PBEsol gives PbCaS2 (R-3m) a formation enthalpy of -1.4 eV/atom.